Computed values

compound & space group & system & functional & remark & nearest-neighbour Au–P distance, charge state +1 [Å] & off-center displacement of Au (charge state +1) [Å] & nearest-neighbour Au–P distance, charge state 0 [Å] & off-center displacement of Au (charge state 0) [Å] & nearest-neighbour Au–P distance, charge state -1 [Å] & off-center displacement of Au (charge state -1) [Å] \\
\hline
ordered In$_{0.5}$Al$_{0.5}$P & P-4m2 & gold at the aluminum position & HSE06 & this charge state isn't settled & 2.38 & 0.17 & 2.43 & 0.03 & 2.44 & 0.04 \\